crystal & symmetry & system & theory & remark & result \\
\hline
SrGe2O5 & C2/c & In substituting for Ge (6-fold site), 1 in 8 & SevenNet-0 (machine-learned potential) & - & energy of substitution 1.25 eV \\
HfCo$_2$Ga & P6$_3$/mmc & neutral gallium-site vacancy (VGa), cell size N$_{atoms}$ = 32 & PBEsol & - & DOS within ~0.4 eV of E$_F$ 1.128 states/eV per atom; spin polarisation near the Fermi level -24.79 %; total spin magnetic moment of the cell 5.678 μ_B; max. atomic spin moment m$_s$ 0.666 μ_B \\
KCaBr3 & R-3 & (11-20) surface, 7.6 Å film & HSE06 & - & calculated bandgap energy 5.48 eV \\
Ta$_3$Se$_4$ & P6$_3$/m & - & PBEsol & without LO-TO splitting & top zone-centre optical mode 263 cm⁻¹ \\